Simulation summary

At the rev-vdW-DF2 level, Ir(211) slab with adsorbed atomic C shows a shortest bond from adsorbate C to surface Ir of 1.92 Å.